Ag2PbO2 [C2/c] by DFT (r2SCAN) → root mean square displacement (RMSD) of O along the crystallographic a axis at 298 K 0.110 Å, rms vibrational amplitude of O in the b direction at 298 K 0.141 Å, √⟨u_c²⟩ of O at 298 K 0.117 Å
BiAlO3 [Pmc21, #26], positive charge carriers (holes) by r2SCAN + spin-orbit coupling → Seebeck coefficient S at T = 600 K and doping concentration 1e+18 cm⁻³ 578 μV K⁻¹, Seebeck coefficient S at T = 600 K and doping concentration 1e+19 cm⁻³ 382 μV K⁻¹, Seebeck coefficient S at T = 600 K and doping concentration 1e+20 cm⁻³ 204 μV K⁻¹, Seebeck coefficient S at T = 600 K and doping concentration 1e+21 cm⁻³ 120 μV K⁻¹
BaTb2S4 [Pnma, #62], for T = 300 K by r2SCAN+rVV10 → median group speed of heat-carrying modes in the direction of poorest heat conduction 1.6 km/s, median τ of heat-carrying phonons along the direction of lowest κ 25 ps
hexagonal divanadium nitride by DFT (r2SCAN) → maximum phonon energy 83 meV
ScPdGa [Pnma] by DFT (r2SCAN) → rms atomic displacement of scandium per Cartesian direction at 0 K 0.049 Å, rms atomic displacement of palladium per Cartesian direction at 0 K 0.041 Å, rms atomic displacement of gallium per Cartesian direction at 0 K 0.045 Å
monazite samarium(III) phosphate, for T = 600 K by DFT (r2SCAN) → frequency at which the normalised accumulated lattice thermal conductivity reaches 50% 64 1/cm, frequency at which the normalised accumulated lattice thermal conductivity reaches 90% 472 1/cm
Ag2SiSe3 [P21/c] by DFT (r2SCAN) → root mean square displacement (RMSD) of Ag along the crystallographic a axis at 298 K 0.176 Å, rms vibrational amplitude of Ag in the b direction at 298 K 0.171 Å, √⟨u_c²⟩ of Ag at 298 K 0.219 Å, root mean square displacement (RMSD) of Si along the crystallographic a axis at 298 K 0.114 Å, rms vibrational amplitude of Si in the b direction at 298 K 0.113 Å, √⟨u_c²⟩ of Si at 298 K 0.118 Å
SrAlGeF [P4/nmm, #129], for T = 300 K by DFT (r2SCAN) → frequency at which the normalised accumulated lattice thermal conductivity reaches 50% 71 1/cm, frequency at which the normalised accumulated lattice thermal conductivity reaches 90% 250 1/cm
La3UO6Cl3 [P63/m, #176], for T = 300 K by DFT (r2SCAN) → phonon thermal conductivity (κph) 1.6 W m⁻¹ K⁻¹, lattice thermal conductivity without isotope scattering 1.7 W m⁻¹ K⁻¹, lattice thermal conductivity at a grain size of 100 nm 1.4 W m⁻¹ K⁻¹, lattice thermal diffusivity 0.79 mm²/s, volumetric heat capacity at constant volume 2.08 MJ/(m³ K), heat-capacity-weighted anharmonic linewidth-to-frequency ratio in percent 2.9
ZnMnGa4Se8 [P-4] by hybrid DFT (HSE06) → electronic dielectric constant 6.40, n 2.53, birefringence 0.028, electronic zero-frequency reflectivity R(0) 0.188, electronic polarisability 51.9 Å³ per formula unit
Cs3CdH5 [I4/mcm, #140] by DFT (r2SCAN) → ωLO,max 1364 1/cm
Zn2In2O5 [R3m] by DFT (r2SCAN) → centre of the most intense infrared absorption band 305 1/cm, IR intensity of the most intense mode 2114 km/mol, total IR intensity 5120 km/mol, ωLO,max 728 1/cm
Cu2SnO3 [Imm2, #44], conduction electrons by r2SCAN + spin-orbit coupling (remark: The undoped crystal's own electrons and holes change the coefficient by 10 μV/K or more up to 10²¹ per cm³ at 300 K, up to 10²¹ at 600 K and up to 10²¹ at 900 K, and the second set's often at heavier doping and lower temperature too. Those values hang on the overlap, and on giving electrons and holes the same relaxation time. r2SCAN can close a real gap. HSE06 gives these bands no gap) → (S²σ/τ)_max at T = 300 K 5.8 ×10¹⁰ W/(m K² s), (S²σ/τ)_max at T = 600 K 11 ×10¹⁰ W/(m K² s), (S²σ/τ)_max at T = 900 K 13 ×10¹⁰ W/(m K² s)
K6CoSe4 [P63mc, #186] by r2SCAN+rVV10 and HSE06 → centre of the most intense infrared absorption band 146 1/cm, IR intensity of the most intense mode 168 km/mol, total IR intensity 1142 km/mol, ωLO,max 217 1/cm
Ge7Si25 [P1, #1] by DFT (r2SCAN) → largest thickness-shear coupling k² 0.0 %, maximum e31,f of a clamped film 0.00 C m⁻², maximum piezoelectric energy-harvesting figure of merit (FOM) 0 GPa
Nb3Ru5B2 [P4/mbm] by DFT (r2SCAN) → superconducting Tc (mu* = 0.10) 1.9 K, superconducting Tc (mu* = 0.16) 0.62 K
β-CrPO4 [Cmcm] by r2SCAN+U → average on-site force constant of Cr 353 N/m, average on-site force constant of P 990 N/m, average on-site force constant of O 366 N/m
eulytine (bismuth orthosilicate), positive charge carriers (holes) by r2SCAN + spin-orbit coupling → Seebeck coefficient S at T = 900 K and doping concentration 1e+18 cm⁻³ 748 μV K⁻¹, Seebeck coefficient S at T = 900 K and doping concentration 1e+19 cm⁻³ 550 μV K⁻¹, Seebeck coefficient S at T = 900 K and doping concentration 1e+20 cm⁻³ 352 μV K⁻¹, Seebeck coefficient S at T = 900 K and doping concentration 1e+21 cm⁻³ 159 μV K⁻¹
AgCrSnSe2S2 [Imm2, #44] by DFT (r2SCAN) → rms atomic displacement of silver per Cartesian direction at 0 K 0.048 Å, rms atomic displacement of chromium per Cartesian direction at 0 K 0.043 Å, rms atomic displacement of tin per Cartesian direction at 0 K 0.038 Å, rms atomic displacement of selenium per Cartesian direction at 0 K 0.041 Å, rms atomic displacement of sulfur per Cartesian direction at 0 K 0.050 Å
CaYO(BO3) [Pnma, #62], 3d core orbital of yttrium, reference: yttrium, in space group 194 by DFT (r2SCAN) → binding energy relative to the valence band maximum 154.75 eV, XPS binding energy shift -1.05 eV, initial-state BE shift -3.65 eV, core-level shift due to final-state effects 2.60 eV
Tl4GeS4 [Cc] by r2SCAN+rVV10 and r2SCAN → centre of the most intense infrared absorption band 199 1/cm, IR intensity of the most intense mode 376 km/mol, total IR intensity 3403 km/mol, ωLO,max 391 1/cm
MgCuP [Pnma, #62] by DFT (r2SCAN) → electronic dielectric constant 13.3, ionic dielectric constant ε_ion 8.44, n 3.65, birefringence 0.095, electronic zero-frequency reflectivity R(0) 0.325, electronic polarisability 8.45 Å³ per formula unit
NaNd2RuO6 [P21/c, #14], for T = 300 K by DFT (r2SCAN) → median MFP of heat-carrying phonons 42 nm, median group velocity of heat-carrying phonons 2.8 km/s, thermal-conductivity-weighted median phonon lifetime 12 ps
BaCl2·H2O [Pnma, #62], positive charge carriers (holes) by HSE06 + spin-orbit coupling → Seebeck coefficient S at T = 300 K and doping concentration 1e+18 cm⁻³ 584 μV K⁻¹, Seebeck coefficient S at T = 300 K and doping concentration 1e+19 cm⁻³ 387 μV K⁻¹, Seebeck coefficient S at T = 300 K and doping concentration 1e+20 cm⁻³ 204 μV K⁻¹, Seebeck coefficient S at T = 300 K and doping concentration 1e+21 cm⁻³ 81 μV K⁻¹